Calculated properties

[HISS] Mn8N (Fm-3m, cubic) (remark: doubtful): atomic volume = 17.4 Å³/atom
[Hartree-Fock+SOC] Ca2AlSbO6 (C2/m): atomic volume = 11.0 Å³/atom
[PET-OMat-S (machine-learned potential)] PbGe2Si5 (P3m1): atomic volume = 23.4 Å³/atom
[PET-OMAD-S (machine-learned potential)] AlGa3N2P2 (Cm, monoclinic): atomic volume = 15.1 Å³/atom
[rVV10] 2H-VS2: atomic volume = 17.9 Å³/atom
[r2SCAN] MnScLi2Se4 (P2/m, monoclinic): atomic volume = 19.8 Å³/atom
[HSE06+D3(BJ)] Bi3SbS4Te2 (Cm, monoclinic): atomic volume = 26.6 Å³/atom
[AM05] Sr4GeSI2 (P2/m): atomic volume = 34.9 Å³/atom